Computed values

DFT (PBEsol) run on bare Ir(111), band of the rock of CH3 bonded to N (the highest in wavenumber of 3 such; one mode per cell) at the reacting site before the step NMe2* + H* → HNMe2 (earlier: HNMe2 dissociates at a bond to H), 1.0 nm² cell (remark: not checked against measurements) finished: infrared intensity (per cell, field normal to the surface) = 1.3 km/mol
r2SCAN+rVV10 run on SnSSe (S-Sn-Se from the bottom) on ZrSe2 bilayer as its top layer slides from the AbC AbC into the AbC BcA stacking, stacking listed bottom to top, anions in uppercase, layers strained to a common in-plane lattice constant (remark: not checked against measurements) finished: lattice constant = 3.763 Å, biaxial strain of the ZrSe2 layer = -0.76 %, biaxial strain of the SnSSe (S-Sn-Se from the bottom) layer = 0.70 %, magnitude of the electrostatic potential step across a lone SnSSe layer on this lattice = 0.301 V, change in the electrostatic potential step (vacuum above minus below) = -21.5 mV, switchable 2D polarization (half the magnitude of the change in the vertical dipole per area) = 0.095 pC/m